Simulation summary

formula	symmetry	system	functional	result
monoclinic CoNi4Cu3 intermetallic	P2/m, monoclinic	-	PET-OMat-S (machine-learned potential)	mean atomic volume 11.1 Å3/atom
monoclinic WHf3S4Se4	Cm, monoclinic	Cm-ordered, unlike-pair fraction 33%	PET-MAD-S 1.6 (machine-learned potential)	formation energy from the elements -1.36 eV per atom